Computed values

hcp Rh (space group P63/mmc), (0001) surface, 6.5 Å film | DFT (PBEsol) | surface energy γ 2.38 J m⁻²
(311)-oriented bcc V surface, 6.8 Å film | DFT (PBE) | surface energy γ 2.67 J m⁻²; vs experimental value: V (bcc, Im-3m): mean surface energy 2.5 J/m²
SiO2 (space group Cc), (010) surface, 8.8 Å film | Tersoff (force field) | surface energy γ 1.64 J m⁻²; vs experimental value: SiO2 (phase not stated): mean surface energy 0.3 J/m²
(100)-oriented FeCo surface (space group Cmmm, no. 65), 9.7 Å film | LDA (VWN) (remark: doubtful: it includes the strain energy of another functional's geometry) | surface energy γ 3.19 J m⁻²